r²SCAN+U shifted to the HSE06 gap run on maricite-type NaNiPO4 finished: onset of direct absorption at 1 per μm = 5.06 eV, calculated onset above band gap = 0.04 eV, onset of direct absorption at 10 per μm = 5.69 eV, direct absorption at 589 nm = 0.00 per μm, efficiency of an ideal solar cell 0.5 μm thick by direct absorption = 0.0 %
r²SCAN shifted to the HSE06 gap run on LiBe2AlSe4 (I-42m) finished: onset of direct absorption at 1 per μm = 4.36 eV, calculated onset above band gap = 0.71 eV, onset of direct absorption at 10 per μm = 4.93 eV, direct absorption at 589 nm = 0.00 per μm, efficiency of an ideal solar cell 0.5 μm thick by direct absorption = 0.0 %
r²SCAN+rVV10 shifted to the HSE06 gap run on C13H17NOS (P-1) finished: onset of direct absorption at 1 per μm = 4.16 eV, calculated onset above band gap = 0.16 eV, onset of direct absorption at 10 per μm = 4.39 eV, direct absorption at 589 nm = 0.00 per μm, efficiency of an ideal solar cell 0.5 μm thick by direct absorption = 0.0 %
r²SCAN shifted to the HSE06 gap + SOC run on Na2BaPa2O7 (I4/mmm, #139) finished: onset of direct absorption at 1 per μm = 5.12 eV, calculated onset above band gap = 0.55 eV, onset of direct absorption at 10 per μm = 5.80 eV, direct absorption at 589 nm = 0.00 per μm, efficiency of an ideal solar cell 0.5 μm thick by direct absorption = 0.0 %
r²SCAN+U shifted to the HSE06 gap run on Ag2NiScF7 (Imm2) finished: onset of direct absorption at 1 per μm = 5.10 eV, calculated onset above band gap = 1.10 eV, onset of direct absorption at 10 per μm = 6.52 eV, direct absorption at 589 nm = 0.00 per μm, efficiency of an ideal solar cell 0.5 μm thick by direct absorption = 0.0 %
r²SCAN shifted to the HSE06 gap run on alpha-AgNpO2(SeO3) finished: onset of direct absorption at 1 per μm = 3.97 eV, calculated onset above band gap = 0.03 eV, onset of direct absorption at 10 per μm = 5.58 eV, direct absorption at 589 nm = 0.00 per μm, efficiency of an ideal solar cell 0.5 μm thick by direct absorption = 0.0 %
r²SCAN shifted to the HSE06 gap run on CuMgP2O7 (P-1, #2) finished: onset of direct absorption at 1 per μm = 4.41 eV, calculated onset above band gap = 0.04 eV, onset of direct absorption at 10 per μm = 4.53 eV, direct absorption at 589 nm = 0.00 per μm, efficiency of an ideal solar cell 0.5 μm thick by direct absorption = 0.0 %
r²SCAN shifted to the HSE06 gap run on NaCdScF6 (P42nm, #102) finished: onset of direct absorption at 1 per μm = 8.06 eV, calculated onset above band gap = 0.55 eV, onset of direct absorption at 10 per μm = 8.50 eV, direct absorption at 589 nm = 0.00 per μm, efficiency of an ideal solar cell 0.5 μm thick by direct absorption = 0.0 %
r²SCAN+rVV10 shifted to the HSE06 gap run on PN4H8At (P4/nbm, #125) finished: onset of direct absorption at 1 per μm = 4.56 eV, calculated onset above band gap = 0.18 eV, onset of direct absorption at 10 per μm = 5.72 eV, direct absorption at 589 nm = 0.00 per μm, efficiency of an ideal solar cell 0.5 μm thick by direct absorption = 0.0 %
r²SCAN shifted to the HSE06 gap run on SrCu2(TeO3)2Cl2 (P21, #4) finished: onset of direct absorption at 1 per μm = 3.39 eV, calculated onset above band gap = 0.00 eV, onset of direct absorption at 10 per μm = 3.69 eV, direct absorption at 589 nm = 0.00 per μm, efficiency of an ideal solar cell 0.5 μm thick by direct absorption = 1.7 %
r²SCAN shifted to the HSE06 gap run on CaTi2F10 (C2, #5) finished: onset of direct absorption at 1 per μm = 6.99 eV, calculated onset above band gap = 0.45 eV, onset of direct absorption at 10 per μm = 7.12 eV, direct absorption at 589 nm = 0.00 per μm, efficiency of an ideal solar cell 0.5 μm thick by direct absorption = 0.0 %
r²SCAN+rVV10 shifted to the HSE06 gap run on Ba3CeScS6 (R-3c) finished: onset of direct absorption at 1 per μm = 2.75 eV, calculated onset above band gap = 0.04 eV, onset of direct absorption at 10 per μm = 2.76 eV, direct absorption at 589 nm = 0.00 per μm, efficiency of an ideal solar cell 0.5 μm thick by direct absorption = 5.6 %